{"compound": "O-site F dopant in a-InGaZnO4 (270 K/ps quench)", "system": "at the oxygen site bound to zinc at 1.87 and 1.98 Å and to indium at 2.08 and 2.22 Å prior to defect formation", "method": "DFT-HSE06", "remark": "a learned potential made the glass; not checked against measurements; one site in one model; includes a lasting rearrangement of the glass", "transition level below conduction band (+1/-1) [eV]": -0.67}